First-principles data

orthorhombic Mg-Y-Pd compound Mg₂YPd (Cmcm), Au-for-Pd substitution (Au_{Pd}), 1/6 substitution | DFT (LDA) (remark: doubtful: it includes the strain energy of another functional's geometry) | energy of substitution: 0.03 eV